## unsupported 8-cation-layer ZrO2 (100) slab cleaved from the tetragonal P42/nmc phase, uncapped and unpassivated, modeled in a 2×1 cell, hkl referred to a 3.6 × 3.6 × 5.2 Å unit cell
r²SCAN+rVV10 results
remark: not checked against measurements; it may have no barrier to the lower form; only metastable
surface stress fxx (x along the 10.41 Å cell edge, tensile > 0): 0.48 N/m
in-plane surface stress normal to the 10.41 Å lattice vector (positive = tensile): 6.88 N/m
magnitude of the surface shear stress along the 10.41 Å cell edge: 0.06 N/m